Compound, Symmetry, System, Functional, Remark, ⁶¹Ni anisotropic hyperfine interaction constant b (A∥ = a + 2b) [MHz]
anatase TiO2, I41/amd, "Ni on Ti's site, charge -1, spin 1/2, about D2d symmetry, nucleus: Ni with 6 O at 1.85 to 1.99 Å, part of the defect and with the most spin", HSE, "transition-metal guests' couplings missed their lab check; the orbital term is left out, and may be large", 76.8